Simulation summary

At the r2SCAN with semicore states level, an O atom (bonded to 4 Zn at 1.90 to 2.01 Å) in amorphous Ga-Zn-O with Ga:Zn = 1:2 (defect-free, quenched sample 5) (remark: such values missed their lab check; a learned potential made the glass) shows an electric quadrupole coupling constant C_Q of the O-17 nucleus of -1.30 MHz.

According to r2SCAN+rVV10, double-layer MoSSe with AbA BcB stacking order and Se-terminated outer surfaces (planes Se, Mo, S, S, Mo, Se) (under a vertical pressure of 1 GPa, sites lettered from the bottom, anions in capitals) (remark: not checked against measurements) has a valence-band maximum (VBM) at Γ vs. vacuum above the slab of -4.826 eV, a proportion of the valence-band-edge state localised in layer 1 from the bottom of 47 %, a proportion of the valence-band-edge state localised in layer 2 from the bottom of 53 %, an E_C(K) − E_vac,top of -3.924 eV, a CBM weight on layer 1 from the bottom of 100 % and a CBM weight on layer 2 from the bottom of 0.00 %.

At the r2SCAN+rVV10 level, the removal of one surface atom as TiCl4(g) on TiO2-terminated tetragonal SrTiO3 (001), bare before modification, with 2.5 O/nm² substituted by 2 Cl each (1.21 nm² cell) (remark: not checked against measurements; an upper bound) shows a minimum removal energy over the sites sampled, any ligands coming from the surface of 5.48 eV.

At the RPBE level, an ordered alloy with Rh on 1 of 16 Cu sites in Cu (Fm-3m) (neutral Cu15Rh cell of symmetry Im-3m, in tension along [110], other stresses relaxed) shows a Cauchy stress at 10% tensile strain of 4.26 GPa.

According to optB88-vdW on rev-vdW-DF2 geometries, an ordered monolayer of the thiol C6H6S (R-SH → RS* + ½ H2, R = phenyl) on bare (0001)-oriented rhenium surface (3.81 molecules per nm², 2 per cell) (remark: this kind of calculation missed its lab check; such changes were mostly too negative; noisy by about 0.05 eV; a ring has leant over, and binds through its carbons) has a ΔΦ of -1.59 eV.

At the binary-encounter-Bethe (BEB) theory on G0W0 levels//ωB97X-D3(BJ) level, gaseous Sr(C5Me5)2 (name: bis(pentamethylcyclopentadienyl)strontium) (remark: not checked against measurements) shows an electron-impact TICS at 8 eV of 1.02 Å², an electron-impact TICS at 10 eV of 3.40 Å², an electron-impact TICS at 12 eV of 5.98 Å², an electron-impact TICS at 15 eV of 12.4 Å², an electron-impact TICS at 20 eV of 25.8 Å² and an electron-impact TICS at 30 eV of 44.2 Å².

At the r2SCAN on r2SCAN+rVV10 geometries level, a surface W atom (bonded to H and 10 W; level with the adsorbate-free surface's top heavy atom; one of 2 alike) beside the adsorbed product of the step Et* → CH2=CH2* + H* (earlier: Et is adsorbed alone) on bare (110)-oriented tungsten surface (coverage 0.88 per nm²) (remark: the product may have lower forms) shows a ground-state Bader charge of W of 0.12 e, a q_Bader(W) with the core hole (hole charge included) of -0.47 e and a range (max − min) of W 4f7/2 shifts over like atoms in the initial-state approximation of 0.08 eV.

According to HSE06 hybrid DFT, tellurium on a lattice site next to oxygen in an interstitial position (Te_Si–O_i) in Si (charge +1, spin 1/2, about Cs symmetry, nucleus: Te with 4 Si at 2.58 to 2.68 Å, part of the defect, 2.68 Å from the atom with the most spin) (remark: probably depends on the cell's size; the isotropic part lacks core polarization; in a test radical the isotropic part was over 25% off the all-electron value) has a tellurium-125 principal hyperfine constant smallest in magnitude of -3136 MHz, a ¹²⁵Te hyperfine coupling, principal component of middle absolute value of -3178 MHz and a tellurium-125 hyperfine principal value, largest by magnitude of -3215 MHz.

According to harmonic transition-state theory on optB88-vdW//rev-vdW-DF2, the reaction Sc(MeCp)3* → Sc(MeCp)2* + (MeCp)* on Al/Sc-terminated Al3Sc(111) precovered with 2.5 CH3CH(CH2)CH3 per nm² (2.03 nm² cell) (remark: the same calculation in rev-vdW-DF2 missed its lab check on clean surfaces' barriers; the barrier may be too high, as the path starts above the reactants' lowest state; any barrier to entering the layer is left out; only an estimate, as no saddle converged; may be too fast, as any rise to the separated fragments isn't counted) has a common logarithm of the reaction probability per surface collision from the gas phase at 300 °C, layer blocking not included of -2.2.

At the harmonic transition-state theory on RPBE//rev-vdW-DF2 level, CHCHCHCHC* → CHCHCHC* + CH* on the Al/Cu-terminated η2-CuAl(001) surface, indexed with b < c < a shows a base-10 logarithm of the forward reaction rate constant in s⁻¹ at 200 °C of -3.9, a base-10 logarithm of the forward reaction rate constant in s⁻¹ at 300 °C of -1.0, a base-10 logarithm of the forward reaction rate constant in s⁻¹ at 400 °C of 1.1 and a log10 of the backward rate constant in site⁻¹ s⁻¹ at 300 °C and unit coverages of 3.0.

At the HISS level, a titanium-for-hafnium substitution (Ti_Hf) in HfSiO4 (I41/amd) (net spin 1 μB at charge +1 and 0 μB at charge 0) (remark: the carrier changes its orbital on the way; from an extrapolated curve; such barriers missed their lab check, and real ones can be far lower) shows a ΔE_b for hole capture, q = 0 (classical, from potential energy curves along the configuration coordinate) of 0.18 eV and a Marcus barrier for hole capture in charge state 0 of 0.17 eV.

According to rev-vdW-DF2, the band of the O-H stretch of hydrogen-bonded OH bonded to two Hf (one mode per cell) at the reacting site before the step O-H* + AlEt3 → O-AlEt2* + C2H6 on hydroxylated monoclinic HfO2(-111), with 2.3 terminal OH and 2.3 bridging OH per nm² (1.3 nm² cell) (remark: not checked against measurements) has an infrared intensity I_⊥ (per cell, field perpendicular to the surface plane) of 37 km/mol.

According to rev-vdW-DF2, the reaction Ni(CH2CHCH2)2* → Ni(CH2CHCH2)(CH2CHCH)* + H* on Al/Ni-terminated NiAl(110) precovered with 10.7 H per nm² (0.94 nm² cell) (remark: the layer rearranges into a higher form than its reference, and a lower one may exist) has a C-H bond length in the transition state (breaking bond) of 1.84 Å, an abs(ν_imag) at the TS, rigid slab of 319 cm^-1, a net charge on the adsorbate at the saddle point (Bader partitioning) of -1.62 e and a ZPE(TS) − ZPE(reactant state) of -0.19 eV.

At the PBEsol ΔSCF on r2SCAN+rVV10 geometries level, a surface O atom (bonded to 5 Al; 2.2 Å below the adsorbate-free surface's top heavy atom; one of 2 alike) beside intact adsorbed SnCl4 on clean α-Al2O3(0001) surface (coverage 0.73 per nm²) (remark: its lab check passed, but had no case like this; partly dissociated, with a bond stretched by over 18%; at best metastable, as a reacted form is lower) shows an O 1s binding energy (referenced to the vacuum level of the adsorbate-free surface, calibrated to one measured line) of 535.84 eV and an O 1s CLS relative to the substrate component of 0.38 eV.

According to BEEF-vdW on rev-vdW-DF2 geometries, an ordered monolayer of the carboxylic acid C8H8O2 (R-COOH → RCOO* + H*, R = benzyl, H* on a surface anion) on pristine GaN(10-10) (2.43 molecules per nm², 2 per cell) (remark: this kind of calculation missed its lab check; such changes were mostly too negative) has a ΔΦ (vacuum level shift, no band bending) of -1.17 eV.

At the HSE06-D3(BJ)//r2SCAN+rVV10 level, the etch step (*O)2SiF2 + HF(g) + NH3(g) → (*O)SiF3 + *OH + NH3(g) (HF breaking the Si-O back bond, with NH3 as the proton's relay; once the site has reacted with 1 HF) on low quartz SiO2(10-10) with 7.6 vicinal silanols per square nanometre (1.31 nm² cell) (remark: not checked against measurements; a proton is already shared or passed in the adsorbed state) shows an E_coads (both molecules before reaction, negative when bound) of -1.65 eV.

At the r2SCAN-D4/SMD//B3LYP-D4 level, the hydrolysis of the Si–Br bond in Si(SiH3)3–Br (a cluster model of halogen-etched silicon) in aqueous solution (4 further explicit waters, in pure water, associative path) (remark: this method missed its lab check; in ωB97M-V/SMD it lies below a neighboring minimum, so is no barrier from that side) shows a G(TS2) − G(separated reactants) for Si–Br bond breaking with H transfer at 25 °C of 8.6 kJ/mol.

According to DD-PBE0 on HSE06 geometries, Cd on Sn's site in rutile SnO2 (P42/mnm) (charge -1, spin 1/2, about C2h symmetry, nucleus: Sn with 6 O at 1.98 to 2.08 Å, 3.89 Å from the atom with the most spin, mean of 2 alike) (remark: the isotropic part lacks core polarization) has an isotropic component of the tin-119 hyperfine tensor of 33.4 MHz and an A_dip(¹¹⁹Sn) (A∥ = A_iso + 2A_dip) of -0.30 MHz.

At the BEEF-vdW on rev-vdW-DF2 geometries level, an ordered monolayer of the sulfonic acid C18H38O3S (R-SO3H → RSO3* + ½ H2, R = octadecyl) on bare (111)-oriented platinum surface (5 molecules per nm², 1 per cell) (remark: not checked against measurements) shows a work function of the surface without the monolayer of 5.92 eV.

According to ωB97X-D3(BJ), the product complex of the gas-phase ligand exchange MoO2(acac)2 + Zn(C2H5)2 → MoO2(C2H5)(acac) + Zn(C2H5)(acac) (singlet; acac: acetylacetonate) has a Mo–O separation for the bond that undergoes scission in the reaction of 2.53 Å, a Mayer bond order of the Mo–O bond broken in the reaction of 0.16, a Zn–C separation for the bond that undergoes scission in the reaction of 4.11 Å, a Mayer bond order of the Zn–C bond broken in the reaction of 0.00, a Mo–C distance (bond formed in the reaction) of 2.14 Å and a Mayer bond order of the Mo–C bond formed in the reaction of 1.08.

At the RPBE//rev-vdW-DF2 level, the reaction CCCH2CC(O)O* → CCH2CC(O)O* + C* on Ir(100) (remark: not checked against measurements) shows a reaction energy E_rxn, non-interacting separate adsorbates of -0.58 eV.

According to r2SCAN+rVV10//rev-vdW-DF2, SiHI2/I-covered δ-Ni2Si(100) (b < a < c, Ni-terminated, 5.7 I/nm²) (1.05 nm² cell) (remark: the same calculation in rev-vdW-DF2 missed its lab check on clean surfaces; an adsorbed state may be short-lived) has a shift in adsorption energy vs. the clean surface (positive if weaker) of 1.76 eV.

At the r2SCAN+rVV10 level, zinc blende ZnO with Li on 25% of the cation sites and B on 25% of the cation sites (stress-free, one quasi-random Zn24Li12B12O48 cell) shows a cell volume normalized per cation site of 19.84 Å3.

At the r2SCAN meta-GGA level, a Ga atom (bonded to 4 O; 3.73 Å from the defect) at an O vacancy holding one H (charge -1; as H on metal; the missing O was bonded to 1 In and 2 Ga; nearest metals Ga at 1.6 Å, Ga at 1.6 Å, In at 2.3 Å, In at 3.4 Å and Ga at 3.6 Å) in amorphous In-Ga-O with In:Ga = 1:1 (remark: such values missed their lab check; a learned potential made the glass; metals trap two of the electrons, and in HSE06 such forms are almost never as stable as charge +1) shows a C_Q (e²qQ/h) of ⁷¹Ga of 22.9 MHz and an asymmetry parameter η of the electric field gradient tensor of 0.50.